Q: What does r2SCAN+rVV10 give for the P21/c monoclinic phase of Hf0.5Zr0.5O2 with Sr dopants at 3.12% of cation sites and charge-neutralizing O vacancies at 1.56% of sites (coherent with the (111) plane of the polar phase at 0% biaxial strain, in its own most stable orientation, one SQS supercell (Zr16Hf15SrO63)) (remark: not checked against measurements; the monoclinic phase is strongly distorted)?
A: The energy referenced to the polar Pca21 film is 52.2 meV per formula unit.